Computed values

1. Hf6 N5 (C2/m, No. 12): r2SCAN bulk modulus K 250 GPa